crystal & system & theory & remark & result \\
\hline
GaN (P63mc) with P on 1.39% of the N sites (6.1×10²⁰ cm⁻³) & periodic array of neutral dopants, at the undoped r2SCAN lattice, no spin-orbit coupling & TASK on r2SCAN geometries & not checked against measurements & v_doped/v_undoped (conduction band velocity, supercell folding corrected, at the filling level for one electron per dopant) 0.99; Bloch spectral weight of the unfolded CB where E_F would lie if each dopant donated one electron 98 %; proportion of conduction-band wavefunction weight on P sites at E_F assuming one electron per dopant 0.5 %; host CB weight on the substitution site before doping (at E_F for one electron per dopant) 0.9 % \\
diamond (Fd-3m) with 3.12% of the C atoms replaced by As (5.5×10²¹ cm⁻³) & periodic array of neutral dopants, at the undoped r2SCAN lattice, no spin-orbit coupling & r2SCAN & not checked against measurements & v_doped/v_undoped (band velocity at the Fermi surface, supercell folding corrected) 0.95; Fermi-surface spectral weight of the unfolded band 92 %; projection of the band onto As atoms at the Fermi surface 14 %; projected weight of the undoped band on the atom to be replaced, at the Fermi surface 3.1 % \\
InSb (F-43m) with Mg on 6.25% of the In sites (9.0×10²⁰ cm⁻³) & periodic array of neutral dopants, at the undoped r2SCAN+rVV10 lattice, no spin-orbit coupling & LAK on r2SCAN geometries & not checked against measurements & v_doped/v_undoped (band velocity at the Fermi surface, supercell folding corrected) 0.95; Fermi-surface spectral weight of the unfolded band 96 %; projection of the band onto Mg atoms at the Fermi surface 0.6 %; projected weight of the undoped band on the atom to be replaced, at the Fermi surface 1.4 % \\
O-doped 2H-WSe2 (P63/mmc, 6.25% of Se sites substituted, 2.0×10²¹ cm⁻³) & bulk layered crystal, periodic array of neutral dopants, at the undoped r2SCAN+rVV10 lattice, no spin-orbit coupling & LAK on r2SCAN+rVV10 geometries & not checked against measurements & v_doped/v_undoped (conduction band velocity, supercell folding corrected, at the filling level for one electron per dopant) 0.82; Bloch spectral weight of the unfolded CB where E_F would lie if each dopant donated one electron 72 %; proportion of conduction-band wavefunction weight on O sites at E_F assuming one electron per dopant 1.9 %; host CB weight on the substitution site before doping (at E_F for one electron per dopant) 2.3 % \\
2H-WSe2:F (P63/mmc, [F] = 3.2×10²⁰ cm⁻³, 1% of Se sites) & bulk layered crystal, periodic array of neutral dopants, at the undoped r2SCAN+rVV10 lattice, site symmetry m, no spin-orbit coupling & r2SCAN on r2SCAN+rVV10 geometries & not checked against measurements; another form is close in energy, and other methods may prefer it & v_doped/v_undoped (conduction band velocity, supercell folding corrected, at the filling level for one electron per dopant) 0.80; Bloch spectral weight of the unfolded CB where E_F would lie if each dopant donated one electron 69 %; proportion of conduction-band wavefunction weight on F sites at E_F assuming one electron per dopant 1.4 %; host CB weight on the substitution site before doping (at E_F for one electron per dopant) 0.3 % \\
InGaZnO4 (R3m) with I on 1.56% of the O sites (7.7×10²⁰ cm⁻³) & crystal with Ga and Zn in separate layers, periodic array of neutral dopants, site beside 1 Ga and 3 Zn, at the undoped r2SCAN lattice, no spin-orbit coupling & r2SCAN & not checked against measurements & v_doped/v_undoped (band velocity at the Fermi surface, supercell folding corrected) 1.03; Fermi-surface spectral weight of the unfolded band 95 %; projection of the band onto I atoms at the Fermi surface 1.4 %; projected weight of the undoped band on the atom to be replaced, at the Fermi surface 0.7 % \\
Sb_Zn-doped Zn2SnO4 (P4122) at 12.5% site fraction, 3.1×10²¹ Sb/cm³ & periodic array of neutral dopants, site beside 4 O, at the undoped r2SCAN lattice, site symmetry 2, no spin-orbit coupling & TASK on r2SCAN geometries & not checked against measurements; the mass is rough, as the band is strongly mixed & v_doped/v_undoped (band velocity at the Fermi surface, supercell folding corrected) 0.76 \\
GaN (space group P63mc) with 1.39% Al occupancy of the Ga sites (6.1×10²⁰ Al atoms per cm³) & periodic array of neutral dopants, at the undoped r2SCAN lattice, no spin-orbit coupling & LAK on r2SCAN geometries & not checked against measurements & v_doped/v_undoped (conduction band velocity, supercell folding corrected, at the filling level for one electron per dopant) 1; Bloch spectral weight of the unfolded CB where E_F would lie if each dopant donated one electron 100 %; proportion of conduction-band wavefunction weight on Al sites at E_F assuming one electron per dopant 0.2 %; host CB weight on the substitution site before doping (at E_F for one electron per dopant) 0.5 % \\
orthorhombic Pmc2₁ MgZnO2 with Si at 1.3×10²¹ cm⁻³ on 6.25% of Mg sites & ordered alloy, periodic array of neutral dopants, at the undoped r2SCAN lattice, no spin-orbit coupling & TASK on r2SCAN geometries & not checked against measurements & v_doped/v_undoped (band velocity at the Fermi surface, supercell folding corrected) 0.99; Fermi-surface spectral weight of the unfolded band 87 %; projection of the band onto Si atoms at the Fermi surface 1.6 %; projected weight of the undoped band on the atom to be replaced, at the Fermi surface 0.4 % \\
MgZnO2 (Pmc21) with Ga on 12.5% of the Mg sites (2.6×10²¹ cm⁻³) & ordered alloy, periodic array of neutral dopants, at the undoped r2SCAN lattice, no spin-orbit coupling & TASK on r2SCAN geometries & not checked against measurements & v_doped/v_undoped (band velocity at the Fermi surface, supercell folding corrected) 1; Fermi-surface spectral weight of the unfolded band 90 %; projection of the band onto Ga atoms at the Fermi surface 9.2 %; projected weight of the undoped band on the atom to be replaced, at the Fermi surface 0.8 % \\
Na-doped ZnSe (F-43m, 6.9×10²⁰ cm⁻³, 3.12% of Zn sites substituted) & periodic array of neutral dopants, at the undoped r2SCAN lattice, no spin-orbit coupling & LAK on r2SCAN geometries & not checked against measurements & v_doped/v_undoped (band velocity at the Fermi surface, supercell folding corrected) 0.90; Fermi-surface spectral weight of the unfolded band 85 %; projection of the band onto Na atoms at the Fermi surface 0.2 %; projected weight of the undoped band on the atom to be replaced, at the Fermi surface 0.7 % \\
3C-SiC (space group F-43m) with 1.56% of the C atoms replaced by Se (7.6×10²⁰ cm⁻³) & periodic array of neutral dopants, at the undoped r2SCAN lattice, no spin-orbit coupling & LAK on r2SCAN geometries & not checked against measurements; the mass is rough, as the band is strongly mixed & v_doped/v_undoped (band velocity at the Fermi surface, supercell folding corrected) 1.01 \\
AlP (F-43m) with S on 1.56% of the P sites (3.8×10²⁰ cm⁻³) & periodic array of neutral dopants, at the undoped r2SCAN lattice, no spin-orbit coupling & r2SCAN & not checked against measurements & v_doped/v_undoped (band velocity at the Fermi surface, supercell folding corrected) 1; Fermi-surface spectral weight of the unfolded band 96 %; projection of the band onto S atoms at the Fermi surface 1.8 %; projected weight of the undoped band on the atom to be replaced, at the Fermi surface 0.7 % \\
Se-doped 2H-MoTe2 (P63/mmc, 6.25% of Te sites substituted, 1.6×10²¹ cm⁻³) & bulk layered crystal, periodic array of neutral dopants, at the undoped r2SCAN+rVV10 lattice, no spin-orbit coupling & r2SCAN on r2SCAN+rVV10 geometries & not checked against measurements & v_doped/v_undoped (conduction band velocity, supercell folding corrected, at the filling level for one electron per dopant) 0.99; Bloch spectral weight of the unfolded CB where E_F would lie if each dopant donated one electron 88 %; proportion of conduction-band wavefunction weight on Se sites at E_F assuming one electron per dopant 0.8 %; host CB weight on the substitution site before doping (at E_F for one electron per dopant) 1.0 % \\
Te-doped AlAs (F-43m, 3.4×10²⁰ cm⁻³, 1.56% of As sites substituted) & periodic array of neutral dopants, at the undoped r2SCAN lattice, no spin-orbit coupling & LAK on r2SCAN geometries & not checked against measurements & v_doped/v_undoped (band velocity at the Fermi surface, supercell folding corrected) 1; Fermi-surface spectral weight of the unfolded band 97 %; projection of the band onto Te atoms at the Fermi surface 2.1 %; projected weight of the undoped band on the atom to be replaced, at the Fermi surface 0.7 % \\
AlN (space group P63mc) with 1.39% O occupancy of the N sites (6.7×10²⁰ O atoms per cm³) & periodic array of neutral dopants, at the undoped r2SCAN lattice, no spin-orbit coupling & TASK on r2SCAN geometries & not checked against measurements & v_doped/v_undoped (band velocity at the Fermi surface, supercell folding corrected) 0.78; Fermi-surface spectral weight of the unfolded band 72 %; projection of the band onto O atoms at the Fermi surface 5.1 %; projected weight of the undoped band on the atom to be replaced, at the Fermi surface 0.8 % \\